crystal & symmetry & case & lab value & method & remark & result \\
\hline
cubic NaCl(100) on tetragonal AgGaSe2(110) & - & - & - & r²SCAN+rVV10 with HSE06 band edges & - & valence band lineup (NaCl measured from AgGaSe2) -2.29 eV; conduction band lineup (NaCl measured from AgGaSe2) 3.01 eV \\
L10 titanium aluminide & - & - & TiAl (L1_0, P4/mmm): cohesive energy 4.51 eV per atom; TiAl (γ, P4/mmm): density 3.7 g/cm³ & DFT (r2SCAN) & - & crystallographic density Dx 3.86 g/cm³; ΔE vs. competing phases -22 meV/atom; cohesion energy 4.58 eV/atom; electronic DOS g(EF) 0.76 per eV per atom \\
tetragonal Tb2O2Te(102) on hexagonal CdS(10-10) & - & - & - & r²SCAN+rVV10 with HSE06 band edges & 4f levels left out & valence band lineup (Tb2O2Te measured from CdS) 1.45 eV; conduction band lineup (Tb2O2Te measured from CdS) 1.02 eV \\
Hf2ZnN & P63/mmc & partner: MgO(001) & - & DFT (r2SCAN) & - & work of adhesion to MgO(001) (r2SCAN) 0.63 J/m^2; wetting ratio on MgO(001) (r2SCAN) 0.18 \\
Ag2InGaTe4 & I-4 & - & - & DFT (r2SCAN) & - & lattice mismatch strain on Ge(001) (best symmetry-preserving match) 11.9 %; minimum matching area on Ge(001) within 2% lattice mismatch 80 Å²; in-plane strain for the best simple symmetry-conserving match to the germanium (001) substrate 11.89 %; epitaxial strain on Ge(001) (best simple match) 11.9 % \\
Mg3Al & Pm-3m & - & - & DFT (r2SCAN) & - & bulk modulus B 48 GPa \\
orthorhombic Nb3B4(001)/orthorhombic SiS2(110) & - & - & - & r²SCAN+rVV10 & this method failed a lab check: work of separation & ideal work of separation 1.87 J/m^2 \\
CaGa2Sb2O7 & R32 & - & - & DFT (r2SCAN) & - & shear modulus 22 GPa; Young's modulus 59 GPa \\